Computed values

formula; case; theory; remark; integral reaction energy at this coverage, averaged from zero coverage [eV]
S/Ni(100) with 16.7 S atoms nm⁻² adsorbed on the originally clean surface; reaction H2S(g) → S(surface) + H2(g), 0.96 nm² cell; rev-vdW-DF2//r²SCAN+rVV10; "r2SCAN+rVV10 missed its lab check; a rebuilt layer, which a real surface needn't reach; its electronic state is in doubt"; -1.49